Computed values

[r²SCAN+rVV10] (0001)-oriented β-Si3N4 with 6.0 NH2 and 6.0 NH surface species per nm², band of the bend of NH bonded to two Si (mixed with the torsion of NH2 bonded to Si; the lower in wavenumber of 2 such; one mode per cell) at the reacting site after the step N-H* + HfCl4 → N-HfCl3* + HCl, 1.5 nm² cell (remark: not checked against measurements; the product may have lower forms): infrared intensity I_⊥ (per cell, field perpendicular to the surface plane) = 0.4 km/mol
[GGA-PBEsol] Si(111) slab with H atoms on the remaining surface sites, band of the antisymmetric deformation of SiH3 bonded to Si (2 modes per cell) at the reacting site after the step Si2H6(g) → Si2H5* + H* (at two neighbouring top atoms (bare Si and bare Si)), 1.2 nm² cell (remark: not checked against measurements; the product may have lower forms): infrared intensity I_⊥ (per cell, field perpendicular to the surface plane) = 33 km/mol
[GGA-PBEsol] amorphous SiO2 with 4.1 OH per nm², band of the Si-O stretch of OH bonded to Si (the higher in wavenumber of 2 such; one mode per cell) at the reacting site before the step O-H* + O-HfCl3* → (O)2HfCl2* + HCl (earlier: HfCl4 binds at O-H and loses Cl as HCl), 1.5 nm² cell (remark: not checked against measurements; one small patch, and a learned potential made the glass): infrared intensity I_⊥ (per cell, field perpendicular to the surface plane) = 11 km/mol
[rev-vdW-DF2] p(2×2)-O on Ir(111) at a quarter monolayer in fcc hollows, band of the bend of CH bonded to two C and Ru (the 5th highest in wavenumber of 6 such; 7 modes per cell) at the reacting site after the step Ru(EtCp)2 → C14H17Ru* + H* (Ru(EtCp)2 dissociates at a C-H bond of an ethyl's CH3), 1.0 nm² cell (remark: not checked against measurements; the product may have lower forms): infrared intensity I_⊥ (per cell, field perpendicular to the surface plane) = 3.7 km/mol
[rev-vdW-DF2] amorphous InGaZnO4 with 6.9 OH per nm², band of the rock of CH3 bonded to Al (2 modes per cell) at the reacting site before the step O-AlMe(OiPr)* + H2O → O-Al(OH)(OiPr)* + CH4 (earlier: AlMe2(OiPr) monomer binds at O-H and loses Me as CH4), 1.2 nm² cell (remark: not checked against measurements; one small patch, and a learned potential made the glass): infrared intensity I_⊥ (per cell, field perpendicular to the surface plane) = 9.6 km/mol
[r²SCAN+rVV10] anatase TiO2(001) surface carrying 4.7 terminal OH groups per nm², band of the Ti-O stretch of OH bonded to Ti (mixed with the bend of OH bonded to Ti; torsion of OH bonded to Ti; the higher in wavenumber of 2 such; 4 modes per cell), 1.3 nm² cell (remark: not checked against measurements; the real surface's full reconstruction is left out): infrared intensity I_⊥ (per cell, field perpendicular to the surface plane) = 170 km/mol
[r²SCAN+rVV10] hydroxylated monoclinic HfO2(-111), with 2.3 terminal OH and 2.3 bridging OH per nm², band of the bend of OH bonded to Hf and Mo (mixed with the Hf-O stretch of OH bonded to Hf and Mo; the lower in wavenumber of 2 such; one mode per cell) at the reacting site after the step O-MoF5* + H2O → O-MoF4(OH)* + HF (earlier: MoF6 binds at O-H and loses F as HF), 1.3 nm² cell (remark: not checked against measurements; other bonds also changed, which the equation doesn't show; the product may have lower forms; less sure, as it couples to atoms that were held): infrared intensity I_⊥ (per cell, field perpendicular to the surface plane) = 0.2 km/mol
[r²SCAN+rVV10] OH-terminated α-Al2O3(0001) with 15.3 bridging OH nm⁻², band of the C-C stretch of CH3 bonded to C (mixed with the C-C stretch of C bonded to three C and Ru; skeletal bend at Ru bonded to six C and O; the lower in wavenumber of 2 such; one mode per cell) at the reacting site after the step Ru(dmbd)(CO)3 → Ru(dmbd)(CO)2* + CO (dmbd = 2,3-dimethylbutadiene), 1.4 nm² cell (remark: not checked against measurements; the product may have lower forms): infrared intensity I_⊥ (per cell, field perpendicular to the surface plane) = 1.5 km/mol
[rev-vdW-DF2] otherwise clean Si0.25Ge0.75(001)-2×1, band of the Si-H stretch of SiH bonded to two Ge and Si (one mode per cell) at the reacting site before the step H* + H* → H2(g) (at neighbouring atoms of two dimers in one row (Si-H and Si-H)), 2.5 nm² cell (remark: not checked against measurements): infrared intensity I_⊥ (per cell, field perpendicular to the surface plane) = 17 km/mol
[GGA-PBEsol] clean (0001) surface of ruthenium, band of the rock of CH2 bonded to C and two Ru (the 3rd highest in wavenumber of 3 such; one mode per cell) at the reacting site after the step Et* → CH2=CH2* + H* (earlier: Et is adsorbed alone), 1.0 nm² cell (remark: not checked against measurements; the product may have lower forms): infrared intensity I_⊥ (per cell, field perpendicular to the surface plane) = 1.6 km/mol